DFT results

Compound  Space group  System  Functional  Remark  Result
ZrSn2S4Se2  P3m1  +3% uniaxial strain along [11-20]  HSE06+D3(BJ)  -  calculated band gap 1.20 eV
Ga2AlP2As  I-4m2  -  PBEsol  -  lowest optical phonon at the zone centre (negative if imaginary) 84.13 cm⁻¹; mean electronic relative permittivity 10.67; mean lattice thermal conductivity at 300 K 28.03 W/(m K); lattice thermal conductivity across the c axis at 300 K 30.97 W/(m K); mean lattice thermal conductivity at 300 K with a single isotope of each element 28.48 W/(m K); long-wavelength refractive index (mean over directions) 3.267
BaMgS2  Cmcm  -  DD-RSH-CAM  -  calculated band gap 3.91 eV
beta1-Cu3Al  Fm-3m  -  PBEsol  without LO-TO splitting  highest zone-center phonon frequency 298 cm⁻¹
TiGeO4  I-4m2  +2.4% biaxial strain in the (001) plane, other dimensions held  rev-vdW-DF2  -  energy relative to the unstrained cell 15.86 meV/atom; mean in-plane stress, positive in tension 8.720 GPa
ordered Mg0.5Zn0.5Zr2  P4/mmm  -  PBEsol  -  formation energy -0.08 eV per atom
Hf2ZrAgN  P4/mmm  -  r2SCAN  -  formation energy -0.79 eV per atom
ordered AlP0.6As0.4  R3m  -  PBEsol  -  lowest optical phonon at the zone centre (negative if imaginary) 54.87 cm⁻¹; mean electronic relative permittivity 8.758; mean lattice thermal conductivity at 300 K 40.44 W/(m K); lattice thermal conductivity across the c axis at 300 K 48.02 W/(m K); mean lattice thermal conductivity at 300 K with a single isotope of each element 40.44 W/(m K); long-wavelength refractive index (mean over directions) 2.959
Pb5Se4Te  I4/mmm  -  PET-MAD-S 1.6 (machine-learned potential)  without LO-TO splitting  highest zone-center phonon frequency 138 cm⁻¹
CaAuAs  P-6m2  -  PET-OMAD-S (machine-learned potential)  without LO-TO splitting  highest zone-center phonon frequency 195 cm⁻¹
TaFeIrZn  F-43m  -  r2SCAN  -  density 14.85 g/cm³; mean distance to the nearest neighbour 2.619 Å; lattice constant a 6.047 Å; mean distance from the Ta site to its 8 nearest neighbours 2.619 Å
Hf7Ir  I4/mmm  -  PET-OMat-S (machine-learned potential)  -  formation energy -0.14 eV per atom